tetragonal Zn4S2SeTe (space group I-42m)
functional: r2SCAN
heat of formation: -0.80 eV per atom

monoclinic Sr2Ge3S8 (space group C2/m)
functional: r2SCAN
heat of formation: -0.87 eV per atom